First-principles data

Crystal  Symmetry  System  Method  Result
MoS$_3$SeV  #6  nanosheet, 1 layer  r2SCAN+D3(BJ)-ATM  cleavage energy 0.4 J/m2
Ag$_2$BaInMg  #119  -  GGA-PBEsol  density of states within about 0.4 eV of the Fermi level 0.574 states/eV per atom
(110) FNiO$_2$ surface  #20  4.0 Å film  HSE  net moment 0.2 μB/atom
GeNiTa  #62  -  HSEsol  density of states within about 0.4 eV of the Fermi level 0.369 states/eV per atom
Sc6IrAg5  Cmmm  (010) surface, 21.4 Å film  GGA-PBEsol  work function 3.7 eV
Ir$_2$Si  #62  -  r2SCAN+SOC  volume 13 Å³/atom
C$_3$TaVW  #156  -  r2SCAN-L  density of states within about 0.4 eV of the Fermi level 0.506 states/eV per atom
BeGeN$_2$  #122  -  DFT-LDA  hole mass (harmonic mean over directions) 0.531 m_e